Computed values

Calculations on a surface Ta atom (bonded to 3 N, and to Cl and Mo of the adsorbate; 0.1 Å above the adsorbate-free surface's top heavy atom) beside reacted MoCl5 (split into Cl2Mo (on Ta) and 3 × Cl (on Ta)) on bare θ-TaN(0001), ending in Ta (coverage 1.12 per nm²) with r2SCAN+rVV10 (remark: the surface is metastable, as it has a lower form; other products may be lower) yield a shortest Ta-N bond distance of 2.23 Å, a maximum Ta–N bond length of 2.30 Å, a tantalum–chlorine bond distance to the adsorbate of 2.56 Å and a tantalum–molybdenum bond distance to the adsorbate of 2.98 Å.